DFT-PBEsol predicts that a (100) surface slab of ZrAgAl (about 11 Å thick, with Cu for the outermost Ag) has a density of states within about 0.2 eV of the Fermi energy of 0.759 states/eV per atom. vdW-DF3-opt2 predicts that NbRh5In4 (P4/mmm, tetragonal) (remark: doubtful: it includes the strain energy of another functional's geometry) has an E_f of -0.40 eV/atom. r²SCAN+rVV10 gives neutral antisite cobalt on the titanium sublattice (Co_{Ti}) in TiCo2Cu (P4/mmm, tetragonal) (32-atom cell, from the pure elements) (remark: doubtful) a formation energy of 1.32 eV. TASK gives Pt4Ni (I4/m, tetragonal) a density of states within about 0.4 eV of the Fermi energy of 1.135 states/eV per atom, a degree of spin polarisation around E_F of -44.40 % and a maximum atom-resolved spin moment of 1.058 Bohr magnetons. DFT-PBEsol gives a (100) slab of Ta8Mo (I4/mmm, tetragonal) (14.7 Å film) a density of states within about 0.2 eV of the Fermi energy of 0.926 states/eV per atom. MS-B86bl predicts that HfSeTe (Pm, monoclinic) (remark: doubtful: it includes the strain energy of another functional's geometry) has an E_f of -1.06 eV/atom. DFT-HSE06 gives a (110) slab of Y5Cu4Ga (P4/mmm, tetragonal) (9.7 Å film) a calculated band-gap energy of 0.00 eV. DFT-r2SCAN predicts that a neutral Pd-on-Hf antisite in Hf2Pd9Sn (P4/mmm) (24-atom cell) has a density of states within about 0.4 eV of the Fermi energy of 0.492 states/eV per atom.